First-principles data

RPBE//rev-vdW-DF2 gives the reaction Ru(Me-amd)2(CO)2(g) + 2 AlH3(N(CH3)3)(g) → Ru(s) + 2 AlH2(Me-amd)(g) + 2 N(CH3)3(g) + 2 CO(g) + H2(g) (Me-amd: N,N'-dimethylacetamidinate) (remark: this method missed its lab check, putting depositions too far uphill) a reaction energy without zero-point or thermal corrections of -0.25 eV, a Gibbs free energy of reaction at 200 °C and 1 bar partial pressure of each gas of -3.33 eV, a Gibbs free energy of reaction at 300 °C and 1 bar partial pressure of each gas of -3.90 eV and a Gibbs free energy of reaction at 400 °C and 1 bar partial pressure of each gas of -4.48 eV. RPBE//rev-vdW-DF2 predicts that the reaction Co(iPr-amd)2(g) + 4 SiH3Cl(g) → CoSi2(s) + 2 CH3CCH(g) + 2 SiCl2(g) + 4 CH3CN(g) + C2H4(g) + 11 H2(g) (iPr-amd: N,N'-diisopropylacetamidinate) (remark: this method missed its lab check, putting depositions too far uphill) has a reaction energy without zero-point or thermal corrections of 9.18 eV, a Gibbs free energy of reaction at 200 °C and 1 bar partial pressure of each gas of -2.99 eV, a Gibbs free energy of reaction at 300 °C and 1 bar partial pressure of each gas of -5.12 eV and a Gibbs free energy of reaction at 400 °C and 1 bar partial pressure of each gas of -7.26 eV. r2SCAN+rVV10//rev-vdW-DF2 gives the reaction CoCp2(g) + 47/14 Al(CH3)3(g) → CoAl(s) + 33/14 Al(CH3)2Cp(g) + 25/7 CH4(g) (remark: this method missed its lab check, putting depositions too far uphill) a reaction energy without zero-point or thermal corrections of -3.62 eV, a Gibbs free energy of reaction at 200 °C and 1 bar partial pressure of each gas of -3.79 eV, a Gibbs free energy of reaction at 300 °C and 1 bar partial pressure of each gas of -3.85 eV and a Gibbs free energy of reaction at 400 °C and 1 bar partial pressure of each gas of -3.90 eV. optB88-vdW//rev-vdW-DF2 gives the reaction RhF6(g) + 7 AlI3(g) → RhAl(s) + 6 AlFI2(g) + 9/2 I2(g) (remark: this method missed its lab check, putting depositions too far uphill) a reaction energy without zero-point or thermal corrections of -8.48 eV, a Gibbs free energy of reaction at 200 °C and 1 bar partial pressure of each gas of -10.28 eV, a Gibbs free energy of reaction at 300 °C and 1 bar partial pressure of each gas of -10.64 eV and a Gibbs free energy of reaction at 400 °C and 1 bar partial pressure of each gas of -10.99 eV. r2SCAN+rVV10//rev-vdW-DF2 gives the overall reaction MoCl5(g) + (13/8) Si2H6(g) = MoSi2(s) + (5/4) SiCl4(g) + (39/8) H2(g) (remark: this method missed its lab check, putting depositions too far uphill) a reaction energy without zero-point or thermal corrections of -5.42 eV, a Gibbs free energy of reaction at 200 °C and 1 bar partial pressure of each gas of -7.01 eV, a Gibbs free energy of reaction at 300 °C and 1 bar partial pressure of each gas of -7.30 eV and a Gibbs free energy of reaction at 400 °C and 1 bar partial pressure of each gas of -7.60 eV. r2SCAN+rVV10//rev-vdW-DF2 predicts that the reaction MoBr4(g) + SiH4(g) → Mo(s) + SiBr4(g) + 2 H2(g) (remark: this method missed its lab check, putting depositions too far uphill) has a reaction energy without zero-point or thermal corrections of -1.91 eV, a Gibbs free energy of reaction at 200 °C and 1 bar partial pressure of each gas of -2.24 eV, a Gibbs free energy of reaction at 300 °C and 1 bar partial pressure of each gas of -2.29 eV and a Gibbs free energy of reaction at 400 °C and 1 bar partial pressure of each gas of -2.36 eV. RPBE//rev-vdW-DF2 predicts that the reaction Rh(C2H4)2(acac)(g) → Rh(s) + 7/2 C2H4(g) + 2 CO(g) + 1/2 H2(g) (acac: acetylacetonate) (remark: this method missed its lab check, putting depositions too far uphill) has a reaction energy without zero-point or thermal corrections of 2.65 eV, a Gibbs free energy of reaction at 200 °C and 1 bar partial pressure of each gas of -1.50 eV, a Gibbs free energy of reaction at 300 °C and 1 bar partial pressure of each gas of -2.27 eV and a Gibbs free energy of reaction at 400 °C and 1 bar partial pressure of each gas of -3.03 eV. r2SCAN+rVV10//rev-vdW-DF2 predicts that the reaction IrF6(g) + 3 chd(g) → Ir(s) + 3 C6H6(g) + 6 HF(g) (chd: 1,3-cyclohexadiene) (remark: this method missed its lab check, putting depositions too far uphill) has a reaction energy without zero-point or thermal corrections of -6.29 eV, a Gibbs free energy of reaction at 200 °C and 1 bar partial pressure of each gas of -9.70 eV, a Gibbs free energy of reaction at 300 °C and 1 bar partial pressure of each gas of -10.36 eV and a Gibbs free energy of reaction at 400 °C and 1 bar partial pressure of each gas of -11.03 eV. RPBE//rev-vdW-DF2 gives the reaction Ti(N(CH3)2)4(g) + Al(CH3)3(g) + 7/2 H2(g) → TiAl(s) + 4 HN(CH3)2(g) + 3 CH4(g) (remark: this method missed its lab check, putting depositions too far uphill) a reaction energy without zero-point or thermal corrections of -1.87 eV, a Gibbs free energy of reaction at 200 °C and 1 bar partial pressure of each gas of -2.10 eV, a Gibbs free energy of reaction at 300 °C and 1 bar partial pressure of each gas of -2.27 eV and a Gibbs free energy of reaction at 400 °C and 1 bar partial pressure of each gas of -2.43 eV. RPBE//rev-vdW-DF2 gives the reaction Co(acac)3(g) + 2 Si2Cl6(g) + 3/2 H2(g) → CoSi(s) + 3 SiCl4(g) + 6 C2H4(g) + 3 CO2(g) (acac: acetylacetonate) (remark: this method missed its lab check, putting depositions too far uphill) a reaction energy without zero-point or thermal corrections of 0.13 eV, a Gibbs free energy of reaction at 200 °C and 1 bar partial pressure of each gas of -5.78 eV, a Gibbs free energy of reaction at 300 °C and 1 bar partial pressure of each gas of -6.94 eV and a Gibbs free energy of reaction at 400 °C and 1 bar partial pressure of each gas of -8.06 eV. rev-vdW-DF2 gives the reaction Ru(acac)3(g) + 2 SiH3Cl(g) → RuSi(s) + 3 CH3CHO(g) + 2 CH3CCH(g) + SiCl2(g) + 3 CO(g) + 7/2 H2(g) (acac: acetylacetonate) (remark: this method missed its lab check, putting depositions too far uphill) a reaction energy without zero-point or thermal corrections of 8.43 eV, a Gibbs free energy of reaction at 200 °C and 1 bar partial pressure of each gas of 0.42 eV, a Gibbs free energy of reaction at 300 °C and 1 bar partial pressure of each gas of -1.06 eV and a Gibbs free energy of reaction at 400 °C and 1 bar partial pressure of each gas of -2.53 eV. optB88-vdW//rev-vdW-DF2 predicts that the reaction Ru(EtCp)2(g) + 1/2 [AlH(CH3)2]3(g) → RuAl(s) + 1/2 Al(CH3)3(g) + 2 cyclo[C(CHCH3)CHCHCHCH](g) + H2(g) + 3/2 CH4(g) (remark: this method missed its lab check, putting depositions too far uphill) has a reaction energy without zero-point or thermal corrections of 0.86 eV, a Gibbs free energy of reaction at 200 °C and 1 bar partial pressure of each gas of -1.83 eV, a Gibbs free energy of reaction at 300 °C and 1 bar partial pressure of each gas of -2.34 eV and a Gibbs free energy of reaction at 400 °C and 1 bar partial pressure of each gas of -2.84 eV.